Computed values

1. Sn on Zn's site with added H near the interface of amorphous Al2O3 on ZnO(11-20), depth in ZnO = 2.3 Å, relative to interface 1: HISS (remark: one site in one model; shallow levels aren't counted) equilibrium charge state with EF = E_VBM of ZnO 3 e, stable charge state for the Fermi level at the ZnO conduction band minimum 1 e